Simulation summary

brownmillerite Sr2In2O5 in Ima2, In and Sr on each other's sites, charge: 0
functional: DFT-r2SCAN
E_f (close antisite pair): 1.72 eV